DFT-HSE06 predicts that AuGa24B7N32 (P1) (remark: the magnetic order is undecided) has a net moment of 0.03 μB per atom. DFT-r2SCAN predicts that TlTa6S4 (P21/c) has a net moment of 0.00 μB per atom. DFT-r2SCAN predicts that Os2AlSi (Fm-3m, cubic) has a net moment of 0.00 μB per atom. r2SCAN+rVV10 predicts that CO2 (R-3m) has a net moment of 0.00 μB per atom. PBE0 gives Sr16Hf7TeO32 (P1, triclinic) a net moment of 0.00 μB per atom. DFT-r2SCAN predicts that W4IrC3 (P-6m2, hexagonal) has a net moment of 0.00 μB per atom. DFT-r2SCAN gives In2TeSe2 (R3m) a net moment of 0.00 μB per atom. DFT-r2SCAN predicts that Re3Ni2Ir (Pmma, orthorhombic) has a net moment of 0.00 μB per atom.